Computed values

| formula | system | method | remark | result |
|---|---|---|---|---|
| reaction SiH2I2* → SiH2I* + I* on Si-terminated tetragonal MoSi2(112) precovered with 3.6 (Cp) per nm² | A = 1.65 nm² | harmonic transition-state theory on rev-vdW-DF2 | this method missed its lab check on clean surfaces' barriers; the layer rearranges into a higher form than its reference, and a lower one may exist; the search may have missed a lower arrangement of the layer | log10 k_fwd (s⁻¹) at 200 °C 0.9; log10 k_fwd (s⁻¹) at 300 °C 2.9; log10 k_fwd (s⁻¹) at 400 °C 4.3; log10(k_rev/s⁻¹) at 300 °C, per site at unit coverages 4.3; base-10 logarithm of the reaction probability per incident gas molecule at 300 °C, if not blocked by the layer -10.7 |
| H transfer from adsorbed cyclo[CH₂CH₂CH₂CHCHCH] to the Ir(100) surface to form adsorbed chd | chd: 1,3-cyclohexadiene | harmonic transition-state theory on RPBE//rev-vdW-DF2 | - | log10 k_fwd (s⁻¹) at 200 °C 9.1; log10 k_fwd (s⁻¹) at 300 °C 9.9; log10 k_fwd (s⁻¹) at 400 °C 10.4; log10(k_rev/s⁻¹) at 300 °C, per site at unit coverages 5.0 |
| reaction Rh(EtCp)(chd)* → Rh(EtCp)* + chd* on Rh(211) precovered with 7.9 O per nm² | 1.78 nm² cell, chd: 1,3-cyclohexadiene | harmonic transition-state theory on rev-vdW-DF2 | this method missed its lab check on clean surfaces' barriers; the layer rearranges into a higher form than its reference, and a lower one may exist; an adsorbate's ring lies on the surface, and has nearly left its metal; may be too fast, as any rise to the separated fragments isn't counted | log10 k_fwd (s⁻¹) at 200 °C 11.6; log10 k_fwd (s⁻¹) at 300 °C 11.8; log10 k_fwd (s⁻¹) at 400 °C 12.0 |
| reaction Al(CH3CH(CH2)CH3)3Cl* + ZrCp2Cl* → Zr(CH3CH(CH2)CH3)Cp2Cl* + Al(CH3CH(CH2)CH3)2Cl* on Al-terminated D023-ZrAl3(110) | - | harmonic transition-state theory on r2SCAN+rVV10//rev-vdW-DF2 | the same calculation in rev-vdW-DF2 missed its lab check on barriers; a much lower path may exist; only an estimate, as no saddle converged | log10(kf/s⁻¹) at 200 °C, per site at unit coverages -6.6; log10(kf/s⁻¹) at 300 °C, per site at unit coverages -3.2; log10(kf/s⁻¹) at 400 °C, per site at unit coverages -0.9; log10(k_rev/s⁻¹) at 300 °C, per site at unit coverages -2.3 |
| reaction Hf(N(CH3)2)CpN* → Hf(N(CH3)2)(Cp)* + N* on Hf/N-terminated HfN(100) | - | harmonic transition-state theory on RPBE//rev-vdW-DF2 | - | log10 k_fwd (s⁻¹) at 200 °C -15.2; log10 k_fwd (s⁻¹) at 300 °C -10.3; log10 k_fwd (s⁻¹) at 400 °C -6.8; log10(k_rev/s⁻¹) at 300 °C, per site at unit coverages 8.9 |
| surface reaction Al(CH₃)₂Cl(ads) → Al(CH₃)₂(ads) + Cl(ads) on Al/Ni-terminated NiAl(110) initially covered with CO at 8.5 per nm² | A = 0.94 nm² | harmonic transition-state theory on RPBE//rev-vdW-DF2 | the saddle has no imaginary mode on a rigid slab; may be too fast, as any rise to the separated fragments isn't counted; the reactant is unbound in this method, so this means little | log10 k_fwd (s⁻¹) at 200 °C 10.1; log10 k_fwd (s⁻¹) at 300 °C 10.6; log10 k_fwd (s⁻¹) at 400 °C 11.0 |
| CH₂N* → HCN* + H* on Al/Cu-terminated η2-CuAl(001) (axes b < c < a) | - | harmonic transition-state theory on RPBE//rev-vdW-DF2 | - | log10 k_fwd (s⁻¹) at 200 °C 0.0; log10 k_fwd (s⁻¹) at 300 °C 2.3; log10 k_fwd (s⁻¹) at 400 °C 3.9; log10(k_rev/s⁻¹) at 300 °C, per site at unit coverages 6.8 |
| reaction (CH3)2NNH2* → N(CH3)2* + NH2* on Ru(0001) precovered with 1.3 dmpd per nm² | 1.59 nm² cell, dmpd: 2,4-dimethylpentadienyl | harmonic transition-state theory on rev-vdW-DF2 | this method missed its lab check on clean surfaces' barriers; may be too fast, as any rise to the separated fragments isn't counted | log10 k_fwd (s⁻¹) at 200 °C 9.1; log10 k_fwd (s⁻¹) at 300 °C 9.8; log10 k_fwd (s⁻¹) at 400 °C 10.4 |
| elementary step CH₃CH₂I* → CH₃CHI* + H* on CH₂CHCH₂-covered Mo(110) with 2.7 preadsorbed CH₂CHCH₂ per nm² | A = 1.12 nm² | harmonic transition-state theory on rev-vdW-DF2 | this method missed its lab check on clean surfaces' barriers; the barrier may be too high, as the path starts above the reactants' lowest state; may be too fast, as any rise to the separated fragments isn't counted; a reactant or product has no intact minimum; further bonds break past the saddle | log10 k_fwd (s⁻¹) at 200 °C 4.6; log10 k_fwd (s⁻¹) at 300 °C 6.0; log10 k_fwd (s⁻¹) at 400 °C 6.9 |
| surface reaction C₂H₂(a) → 2 CH(a) on Si-terminated Mo₃Si (110) precovered with 17.7 Si per square nanometre | A = 1.35 nm² | harmonic transition-state theory on rev-vdW-DF2 | this method missed its lab check on clean surfaces' barriers; the surface itself rearranges; the search may have missed a lower arrangement of the layer; the barrier may be too low, as DFT didn't follow the whole path | log10 k_fwd (s⁻¹) at 200 °C -1.8; log10 k_fwd (s⁻¹) at 300 °C 0.8; log10 k_fwd (s⁻¹) at 400 °C 2.7; log₁₀ of the surface reaction probability per collision from the gas phase at 300 °C 0.0 |
| reaction HCl* → Cl* + H* on Ru/Si-terminated CsCl-type RuSi(110) precovered with 8.2 Cl per nm² | A = 0.97 nm² | harmonic transition-state theory on RPBE//rev-vdW-DF2 | the surface itself rearranges; the layer has a lower arrangement that the search missed; the layer rearranges into a higher form than its reference, and a lower one may exist; the search may have missed a lower arrangement of the layer | log10 k_fwd (s⁻¹) at 200 °C -0.1; log10 k_fwd (s⁻¹) at 300 °C 1.9; log10 k_fwd (s⁻¹) at 400 °C 3.3 |
| the reaction Cu(acac)2* → Cu(CH3C(O)CHC(CH2)O)(acac)* + H* on Al-terminated θ-CuAl2(001) precovered with 1.6 CH3CH(CH2)CH3 per nm² | 1.83 nm² cell, acac: acetylacetonate | harmonic transition-state theory on RPBE//rev-vdW-DF2 | the surface itself rearranges; a bond is so stretched that an adsorbate may be little more than its pieces; the layer rearranges into a lower form than its reference; an adsorbed state may be short-lived; it may split as it lands; counts from the reactant's rearranged layer; may be too fast, as any rise to the separated fragments isn't counted | log10 k_fwd (s⁻¹) at 200 °C 0.9; log10 k_fwd (s⁻¹) at 300 °C 2.9; log10 k_fwd (s⁻¹) at 400 °C 4.2 |